First-principles data

crystal  space group  system  method  remark  result
Ru(0001) with 1 ML of H in fcc hollow sites  -  reaction aniline → C6H6N* + H* (by C-H scission), slab cell with a surface area of 1.01 nm²  r2SCAN+rVV10  -  C-H distance at the transition state (a bond that the reaction breaks) 1.72 Å; lower bound on the transition state's imaginary frequency 368 cm-1
bixbyite In$_2$O$_3$  Ia-3, #206  silicon-nitrogen pair (SiIn–NO), net charge 0, at the In lattice position having 6 O atoms 2.13 to 2.23 Å away  DFT-r2SCAN  such values missed their lab check  initial-state O 1s binding-energy shift from the perfect crystal (one atom 3.6 Å from the defect's centre, the lower in value of 2 sorts there) -0.17 eV; initial-state O 1s binding-energy shift from the perfect crystal (mean over 2 atoms 3.6 Å from the defect's centre, the higher in value of 2 sorts there) -0.03 eV; initial-state O 1s binding-energy shift from the perfect crystal (one atom 3.7 Å from the defect's centre, the lower in value of 2 sorts there) -0.70 eV; initial-state O 1s binding-energy shift from the perfect crystal (one atom 3.7 Å from the defect's centre, the higher in value of 2 sorts there) -0.16 eV; initial-state O 1s binding-energy shift from the perfect crystal (one atom 4.2 Å from the defect's centre) 0.30 eV; initial-state O 1s binding-energy shift from the perfect crystal (one atom 4.8 Å from the defect's centre) 0.32 eV
initially bare Si(100), with buckled dimers (p(2×2)), after adsorbing 5.1 Br per nm²  -  reaction Br(g) → Br(surface), 1.18 nm² cell  rev-vdW-DF2//r2SCAN+rVV10  r2SCAN+rVV10 missed its lab check on metals  mean reaction energy (from zero up to this coverage) -3.49 eV
the reaction TiBr3* → TiBr2* + Br* on Al-terminated Al3Ti(110)  -  -  harmonic transition-state theory on r2SCAN+rVV10//rev-vdW-DF2  the same calculation in rev-vdW-DF2 missed its lab check on barriers; no saddle was found on the path  log10 of the backward rate constant in s⁻¹ (300 °C, per site at unit coverages) 12.6
Al–ligand bond scission in Al(N(CH$_3$)$_2$)F* yielding AlF* and N(CH$_3$)$_2$* on the Al/Co-terminated (110) surface of CoAl  -  -  harmonic transition-state theory on rev-vdW-DF2  this method missed its lab check on barriers  log10 of the forward rate constant in s⁻¹ (200 °C) 7.0; log10 of the forward rate constant in s⁻¹ (300 °C) 7.9; log10 of the forward rate constant in s⁻¹ (400 °C) 8.6; log10 of the backward rate constant in s⁻¹ (300 °C, per site at unit coverages) 9.3
polar orthorhombic HfO$_2$  Pca2$_1$, #29  strontium substitutional on hafnium (SrHf)  DFT-HSE06  -  emission width at 300 K (electron capture at charge -1) 0.82 eV
TiN  Fm-3m  free-standing 0.75 nm thick (110) film, 5 atomic layers, 300 K, current along [1-10]  RPBE on rescaled r2SCAN geometries  not checked against measurements  ballistic conductance per width (Fermi level shifted by -0.2 eV) 7.94 G₀/nm; ballistic conductance per width (Fermi level shifted by -0.1 eV) 8.07 G₀/nm; ballistic conductance per width (Fermi level shifted by +0.1 eV) 9.38 G₀/nm; ballistic conductance per width (Fermi level shifted by +0.2 eV) 8.87 G₀/nm
gas-phase reaction SiCl3(CH2CH2CH3) + cyclo[OSiH2OSiH2] → SiCl2(CH2CH2CH3)(OSiH2OSiH2Cl)  -  second reactant: a molecular model of a siloxane ring of two Si; surface modeled: silica  ωB97X-D3(BJ)  -  Hirshfeld charge on the less positive Si at the reaction site in the product 0.42 e; Hirshfeld charge on the more positive Si at the reaction site in the product 0.43 e
pristine Al(111)  -  C atom (bonded to 2 H, C and Zn; one of 2 alike) of intact adsorbed ZnEt2, coverage 0.91 × 10¹⁴ cm⁻²  RPBE ΔSCF on r2SCAN+rVV10 geometries  not checked against measurements; at best metastable, as a reacted form is lower  core-level C 1s binding-energy shift (relative to C bonded to 2 H, C and Zn in gaseous ZnEt2, after adding the adsorbate-free surface's work function) -2.23 eV
the aqueous cleavage of the Si-N bond of Si(OH)3-NHSiH3 (a cluster model of silicon nitride) by H2SO4  -  3 further explicit waters, etchant at 1 mol/L, its parts already together, associative path  r2SCAN-D4/SMD//B3LYP-D4  this method missed its lab check  Gibbs energy of the reactant complex relative to the separated reactants (25 °C) 3.4 kJ/mol; Gibbs energy of the first transition state relative to the separated reactants (Si-O forms, 25 °C) 25.9 kJ/mol; Gibbs energy of the intermediate relative to the separated reactants (adduct, 25 °C) -1.3 kJ/mol; Gibbs energy of the second transition state relative to the separated reactants (Si-N breaks, 25 °C) 18.3 kJ/mol; Gibbs energy of the product complex relative to the separated reactants (25 °C) -43.9 kJ/mol
bare a-InGaZnO$_4$ surface  -  Cl atom (bonded to Hf, and to Zn of the surface) of intact adsorbed HfCl4, coverage 0.86 × 10¹⁴ cm⁻²  HSE06 ΔSCF on r2SCAN+rVV10 geometries  not checked against measurements; one small patch, and a learned potential made the glass  core-level Cl 2p3/2 binding-energy shift (relative to Cl bonded to Hf in gaseous HfCl4) -1.09 eV
gaseous HfCl3(dmp)  -  name: trichloro(3-dimethylaminopropyl)hafnium  binary-encounter-Bethe (BEB) theory on Hartree-Fock orbitals with an ωB97M-V threshold  not checked against measurements; Hartree-Fock's electronic state may differ from DFT's  total electron-impact ionization cross section at 10 eV 0.108 Å²; total electron-impact ionization cross section at 12 eV 0.474 Å²; total electron-impact ionization cross section at 15 eV 3.01 Å²; total electron-impact ionization cross section at 20 eV 9.19 Å²; total electron-impact ionization cross section at 30 eV 18.1 Å²; total electron-impact ionization cross section at 50 eV 25.6 Å²